Calculations on an O atom (bonded to 1 In, 2 Ga and 1 Zn; 3.39 Å from the defect) at an O vacancy (charge 0; the missing O was bonded to 1 In and 3 Ga; nearest metals Ga at 1.8 Å, Ga at 2.3 Å, Ga at 2.3 Å, In at 2.4 Å and Ga at 3.6 Å) in glassy InGaZnO$_4$ with r2SCAN (remark: such values missed their lab check; a learned potential made the glass; it may ionize in a larger cell) yield a quadrupole coupling C_Q of ¹⁷O of 2.44 MHz and a field-gradient asymmetry η of 0.37.